Formula, Symmetry, Method, Remark, Formation energy [eV/atom]
tetragonal NiMgP, P4/nmm, DFT-HSE06, doubtful: it includes the strain energy of another functional's geometry, -0.6